First-principles data

crystal  space group  method  remark  energy of mixing ΔE_mix (reference states: Mg₃B₂O₆ and Be₃B₂O₆, both in space group Pnnm) [meV per atom]
B₂Be₂MgO₆  Pnnm  MACE-MPA-0 (machine-learned potential)  doubtful: the cell and its end members may not have kept one structure  95.60